First-principles data

Ag2HgGeTe2S2 in C2
functional: r2SCAN+rVV10
theoretical density: 6.34 g/cm3
decomposition energy (negative if stable): 47 meV/atom
cohesive energy: 2.96 eV atom⁻¹

strontium hafnium vanadium oxide (Sr4HfV3O12) in Pnnm
functional: r2SCAN+U
bulk modulus B0: 172 GPa